Calculated properties

Mg4PbP2As2 [P4/mmm], neutral Pb vacancy, 36-atom cell, from the pure elements by LDA (remark: doubtful: it includes the strain energy of another functional's geometry) → formation energy 2.34 eV
Ge2BiSb3Te8 [Cm, no. 8] by r²SCAN-L → calculated widest band gap in the vicinity of the Fermi level 0.284 eV, calculated energy gap between occupied and unoccupied states 0.284 eV
Cu2InAlS2Se2 [C2] by HSE06 → volume per atom 21.7 Å^3/atom
TiZnGa [P63/mmc, no. 194] by PET-MAD-S 1.6 (machine-learned potential) → C44 72.51 GPa, νH 0.239, longitudinal wave velocity of the polycrystalline aggregate 5.280 km s⁻¹, isotropic aggregate VS 3.093 km s⁻¹, Debye temperature (elastic) 412.4 K
K$_{2}$As$_{3}$ [Fmmm], rubidium-on-potassium substitution (8-fold site), 1 in 12 by AM05 (remark: doubtful: it includes the strain energy of another functional's geometry) → substitution energy 0.01 eV
YZr4Ru5 [P4/mmm], (110) surface, 6.9 Å film by BEEF-vdW (remark: doubtful: it includes the strain energy of another functional's geometry) → E_surf 2.14 J m-2
InB3P2As2 [Amm2, no. 38], Cd incorporated on the In sublattice (CdIn), 25% Cd by HSE06 → average DOS within approximately ±0.4 eV of the Fermi level 0.069 states/eV per atom
CdZn7O8 [Amm2, no. 38] by r²SCAN → unit-cell edge length a 6.597 Å, b lattice parameter 7.791 Å, unit cell dimension c 7.989 Å
Mg2YAu [Cmcm], (110) surface, 12.1 Å film by r²SCAN → E_surf 1.15 J m-2
barium iridate [C2/c, no. 15], As incorporated on the O sublattice (AsO) (site 5 of 5), 1 in 18 by HSEsol → average DOS within approximately ±0.4 eV of the Fermi level 0.379 states/eV per atom
(010) Sc6Ge2PTe3 surface [C2/m, no. 12], 11.8 Å film by LDA → average DOS within approximately ±0.2 eV of the Fermi level 0.452 states/eV per atom
HfMoSb4 [Cm, no. 8], Bi incorporated on the Sb sublattice (BiSb) (next to 3 Hf and 2 Mo), 1 in 32 by GGA-PBEsol → calculated energy gap between occupied and unoccupied states 0.000 eV
Zn2In3AlO8 [R-3m, no. 166], neutral Al on the Zn site (AlZn), 28-atom cell, from the pure elements by r²SCAN+D3(BJ)-ATM → formation energy -1.55 eV
C2N2H5Cl [Cmc21], sheet, 2 layers by SevenNet-0+D3(BJ) (machine-learned potential) → cleaving energy 0.19 J m-2
(11-20) Ru2RhCoAl4 surface [R3m, no. 160], 10.4 Å film by GGA-PBEsol → E_surf 2.52 J m-2
YScVAsO8 [I-4m2, no. 119] by GGA-PBEsol → volume per atom 12.4 Å^3/atom
(11-20) RbPbTlBr6 surface [P312, no. 149], 3.8 Å film by PBEsol+D3(BJ) (remark: doubtful: it includes the strain energy of another functional's geometry) → E_surf 0.23 J m-2
Sr2MgRh4As3 [C222, no. 21], Sn incorporated on the As sublattice (SnAs) (4-fold site), 1 in 9 by SOGGA → average DOS within approximately ±0.4 eV of the Fermi level 0.494 states/eV per atom
Ba3MgTaNbO9 [P3m1, no. 156], neutral Ba vacancy defect (VBa) (site 1 of 3), 30-atom cell by r²SCAN+D3(BJ) → net magnetic moment of the simulation cell (spin only) 2 Bohr magnetons, maximum site-projected spin moment 0.389 Bohr magnetons
Rh6Al2B [Fm-3m, no. 225] by PBEsol+DMFT → highest long-lived on-site d-electron moment in the paramagnetic (PM) phase 0.071 Bohr magnetons, largest instantaneous d-shell moment m_inst 1.244 Bohr magnetons, quasiparticle mass renormalization 1.145
CaH2CdO2Cl2 [P3m1, no. 156], neutral H vacancy defect (VH) (site 2 of 2), 32-atom cell by HSE06 → average outward displacement of the defect's nearest neighbors 0.123 Å, greatest distance moved by any host atom 0.123 Å
ZrPt4Hg4 [I4/mmm] by r²SCAN (remark: doubtful) → formation energy -0.05 eV atom⁻¹
HfZrTi2Al3 [Amm2, no. 38] by GGA-PBEsol → volume per atom 17.4 Å^3/atom
La5YIn6 [Immm], (010) surface, 7.7 Å film by r²SCAN+D3(BJ)+SOC (remark: doubtful: it includes the strain energy of another functional's geometry) → E_surf 1.21 J m-2
PtPd3P [C2/m, no. 12], Zn incorporated on the Pt sublattice (ZnPt), 1 in 6 by r²SCAN+SOC → average DOS within approximately ±0.4 eV of the Fermi level 0.400 states/eV per atom
(110) MgLa2Al surface [P4/mmm, no. 123], 5.3 Å film by LDA (remark: doubtful: it includes the strain energy of another functional's geometry) → E_surf 0.94 J m-2
Pd2In3 [P-3m1, no. 164], Sn incorporated on the Pd sublattice (SnPd), 1 in 12 by GGA-PBEsol (remark: doubtful) → substitution energy 2.00 eV
Cs3BAs2 [C2/c], (110) surface, 13.5 Å film by HSE06 → mean nearest-neighbour (NN) spacing 2.673 Å, slab thickness d between the centres of the outermost atoms 11.82 Å, minimum nearest-neighbour distance 1.866 Å
TaPdCu4 [F-43m, no. 216], Ag incorporated on the Pd sublattice (AgPd), 1 in 4 by r²SCAN → average DOS within approximately ±0.4 eV of the Fermi level 0.430 states/eV per atom
Ca4AuZn [P4/mmm, no. 123] by GGA-PBEsol → lowest optical phonon frequency at Γ (imaginary shown as negative) 41.83 1/cm
(010) pseudobrookite-type Sc2TiO5 surface, 10.2 Å film by SOGGA → E_surf 1.13 J m-2
CuIn2AsTe2 [I-4m2, no. 119], neutral Cu on the In site (CuIn), 30-atom cell by HSE06 → calculated widest band gap in the vicinity of the Fermi level 0.558 eV, calculated energy gap between occupied and unoccupied states 0.000 eV